## gaseous MoCpCl(CO)2, name: dicarbonylchloro(cyclopentadienyl)molybdenum
ωB97M-V//ωB97X-D3(BJ) results
remark: a ground state's spin is unsure
proportion of Mo 4d character in the vertically ionised molecular orbital: 57 %
proportion of Cl 3p character in the vertically ionised molecular orbital: 14 %
proportion of C 2p character in the vertically ionised molecular orbital: 13 %
proportion of O 2p character in the vertically ionised molecular orbital: 12 %
hole-orbital RMS radius (vertical ionisation): 1.9 Å

## gaseous MoEtCl3, name: trichloro(ethyl)molybdenum
ωB97M-V//ωB97X-D3(BJ) results
proportion of Mo 4d character in the vertically ionised molecular orbital: 68 %
proportion of Cl 3p character in the vertically ionised molecular orbital: 26 %
hole-orbital RMS radius (vertical ionisation): 1.6 Å

## gaseous MoCl3(OtBu), name: (tert-butoxo)trichloromolybdenum
ωB97M-V//ωB97X-D3(BJ) results
proportion of Mo 4d character in the vertically ionised molecular orbital: 60 %
proportion of Cl 3p character in the vertically ionised molecular orbital: 30 %
proportion of O 2p character in the vertically ionised molecular orbital: 6 %
hole-orbital RMS radius (vertical ionisation): 1.7 Å

## gaseous MoOF2, name: difluorooxomolybdenum
ωB97M-V//ωB97X-D3(BJ) results
proportion of Mo 4d character in the vertically ionised molecular orbital: 77 %
proportion of F 2p character in the vertically ionised molecular orbital: 19 %
hole-orbital RMS radius (vertical ionisation): 1.2 Å

## gaseous MoO(NH2)2, name: diamidooxomolybdenum
ωB97M-V//ωB97X-D3(BJ) results
remark: a ground state's spin is unsure
proportion of Mo 4d character in the vertically ionised molecular orbital: 70 %
proportion of Mo 5s character in the vertically ionised molecular orbital: 20 %
proportion of N 2p character in the vertically ionised molecular orbital: 4 %
hole-orbital RMS radius (vertical ionisation): 1.4 Å

## gaseous Mo(NtBu)2Br, name: bromobis(tert-butylimido)molybdenum
ωB97M-V//ωB97X-D3(BJ) results
proportion of Mo 4d character in the vertically ionised molecular orbital: 64 %
proportion of Mo 5s character in the vertically ionised molecular orbital: 18 %
proportion of N 2p character in the vertically ionised molecular orbital: 9 %
hole-orbital RMS radius (vertical ionisation): 1.5 Å

## gaseous MoO2, name: molybdenum dioxide
ωB97M-V//ωB97X-D3(BJ) results
proportion of Mo 4d character in the vertically ionised molecular orbital: 64 %
proportion of O 2p character in the vertically ionised molecular orbital: 28 %
contribution from outside the free atoms' occupied shells to the orbital emptied by vertical ionisation: 8 %
hole-orbital RMS radius (vertical ionisation): 1.4 Å